Sc<sub>6</sub>As<sub>2</sub>PSe<sub>3</sub> (space group C2/m) by PET-OMat-S (machine-learned potential) (remark: without LO-TO splitting) -> highest zone-center phonon 302 cm⁻¹
MgYZn<sub>2</sub>Ga (space group I-4m2) by DFT-HSE06 (remark: without LO-TO splitting) -> highest zone-center phonon 268 cm⁻¹
CoAl<sub>2</sub> (space group Fm-3m) by EAM (force field) (remark: without LO-TO splitting) -> highest zone-center phonon 253 cm⁻¹
ScC<sub>3</sub>O<sub>6</sub>H<sub>3</sub> (space group R3m) by MACE-MPA-0 (machine-learned potential) (remark: without LO-TO splitting) -> highest zone-center phonon 3040 cm⁻¹